r2SCAN+U gives La$_2$FeAlO$_6$ (#148) (T = 300 K) a frequency at 50% cumulative lattice thermal conductivity for 100 nm grains of 118 cm⁻¹ and a frequency at 90% cumulative lattice thermal conductivity for 100 nm grains of 440 cm⁻¹.
r2SCAN+rVV10 gives CdGaSbTe (#160) (T = 300 K) a frequency at 50% cumulative lattice thermal conductivity for 100 nm grains of 50 cm⁻¹ and a frequency at 90% cumulative lattice thermal conductivity for 100 nm grains of 100 cm⁻¹.
r2SCAN+rVV10 predicts that Ba$_2$OBr$_2$ (#72) (T = 300 K) has a frequency at 50% cumulative lattice thermal conductivity for 100 nm grains of 41 cm⁻¹ and a frequency at 90% cumulative lattice thermal conductivity for 100 nm grains of 309 cm⁻¹.
r²SCAN predicts that LiLa2OsO6 (P21/c) (at 300 K) has a frequency at 50% cumulative lattice thermal conductivity for 100 nm grains of 56 cm⁻¹ and a frequency at 90% cumulative lattice thermal conductivity for 100 nm grains of 157 cm⁻¹.
r2SCAN+U predicts that Mn5CrO8 (C2/m) (at 600 K) has a frequency at 50% cumulative lattice thermal conductivity for 100 nm grains of 88 cm⁻¹ and a frequency at 90% cumulative lattice thermal conductivity for 100 nm grains of 270 cm⁻¹.
r²SCAN predicts that KLa$_2$TaO$_6$ (#12) (T = 600 K) has a frequency at 50% cumulative lattice thermal conductivity for 100 nm grains of 56 cm⁻¹ and a frequency at 90% cumulative lattice thermal conductivity for 100 nm grains of 259 cm⁻¹.
r2SCAN+rVV10 predicts that Ba$_3$ThSe$_7$ (#44) (T = 300 K) has a frequency at 50% cumulative lattice thermal conductivity for 100 nm grains of 40 cm⁻¹ and a frequency at 90% cumulative lattice thermal conductivity for 100 nm grains of 90 cm⁻¹.
r²SCAN gives CsSc5S8 (C2/m) (at 600 K) a frequency at 50% cumulative lattice thermal conductivity for 100 nm grains of 94 cm⁻¹ and a frequency at 90% cumulative lattice thermal conductivity for 100 nm grains of 233 cm⁻¹.
r²SCAN predicts that RbLaMo$_2$O$_8$ (#126) (T = 600 K) has a frequency at 50% cumulative lattice thermal conductivity for 100 nm grains of 54 cm⁻¹ and a frequency at 90% cumulative lattice thermal conductivity for 100 nm grains of 208 cm⁻¹.
r2SCAN+rVV10 gives Ag$_2$MnGeTe$_4$ (#121) (T = 300 K) a frequency at 50% cumulative lattice thermal conductivity for 100 nm grains of 35 cm⁻¹ and a frequency at 90% cumulative lattice thermal conductivity for 100 nm grains of 84 cm⁻¹.
r²SCAN predicts that BaY$_2$GeN$_4$ (#63) (T = 300 K) has a frequency at 50% cumulative lattice thermal conductivity for 100 nm grains of 102 cm⁻¹ and a frequency at 90% cumulative lattice thermal conductivity for 100 nm grains of 288 cm⁻¹.
r2SCAN+U gives CoCrWO$_6$ (#102) (T = 600 K) a frequency at 50% cumulative lattice thermal conductivity for 100 nm grains of 104 cm⁻¹ and a frequency at 90% cumulative lattice thermal conductivity for 100 nm grains of 295 cm⁻¹.
r2SCAN+rVV10 gives Ba$_2$YSe$_3$ (#12) (T = 300 K) a frequency at 50% cumulative lattice thermal conductivity for 100 nm grains of 56 cm⁻¹ and a frequency at 90% cumulative lattice thermal conductivity for 100 nm grains of 98 cm⁻¹.
r²SCAN predicts that MgZrO3 (R3c) (at 600 K) has a frequency at 50% cumulative lattice thermal conductivity for 100 nm grains of 101 cm⁻¹ and a frequency at 90% cumulative lattice thermal conductivity for 100 nm grains of 312 cm⁻¹.
r2SCAN+U gives MgInCrO$_4$ (#91) (T = 600 K) a frequency at 50% cumulative lattice thermal conductivity for 100 nm grains of 75 cm⁻¹ and a frequency at 90% cumulative lattice thermal conductivity for 100 nm grains of 201 cm⁻¹.
r2SCAN+rVV10 predicts that Ag$_2$CdP$_2$S$_6$ (#15) (T = 300 K) has a frequency at 50% cumulative lattice thermal conductivity for 100 nm grains of 36 cm⁻¹ and a frequency at 90% cumulative lattice thermal conductivity for 100 nm grains of 144 cm⁻¹.
r2SCAN+U gives Mn$_2$ScInO$_6$ (#146) (T = 300 K) a frequency at 50% cumulative lattice thermal conductivity for 100 nm grains of 91 cm⁻¹ and a frequency at 90% cumulative lattice thermal conductivity for 100 nm grains of 212 cm⁻¹.
r2SCAN+U predicts that FeSiP$_3$O$_{11}$ (#167) (T = 300 K) has a frequency at 50% cumulative lattice thermal conductivity for 100 nm grains of 68 cm⁻¹ and a frequency at 90% cumulative lattice thermal conductivity for 100 nm grains of 236 cm⁻¹.
r²SCAN predicts that Dy2CuB8O16 (P21/c) (at 600 K) has a frequency at 50% cumulative lattice thermal conductivity for 100 nm grains of 95 cm⁻¹ and a frequency at 90% cumulative lattice thermal conductivity for 100 nm grains of 779 cm⁻¹.
r²SCAN gives CaHfSi2O7 (C2) (at 600 K) a frequency at 50% cumulative lattice thermal conductivity for 100 nm grains of 111 cm⁻¹ and a frequency at 90% cumulative lattice thermal conductivity for 100 nm grains of 508 cm⁻¹.
r2SCAN+rVV10 predicts that Cs3As2Cl9 (P-3m1) (at 300 K) has a frequency at 50% cumulative lattice thermal conductivity for 100 nm grains of 32 cm⁻¹ and a frequency at 90% cumulative lattice thermal conductivity for 100 nm grains of 185 cm⁻¹.
r²SCAN predicts that Li$_2$CuW$_2$O$_8$ (#2) (T = 300 K) has a frequency at 50% cumulative lattice thermal conductivity for 100 nm grains of 69 cm⁻¹ and a frequency at 90% cumulative lattice thermal conductivity for 100 nm grains of 292 cm⁻¹.
r2SCAN+rVV10 gives ZrSeS (P3m1) (at 300 K) a frequency at 50% cumulative lattice thermal conductivity for 100 nm grains of 68 cm⁻¹ and a frequency at 90% cumulative lattice thermal conductivity for 100 nm grains of 136 cm⁻¹.
r²SCAN gives lead pyroantimonate (#46) (T = 300 K) a frequency at 50% cumulative lattice thermal conductivity for 100 nm grains of 94 cm⁻¹ and a frequency at 90% cumulative lattice thermal conductivity for 100 nm grains of 408 cm⁻¹.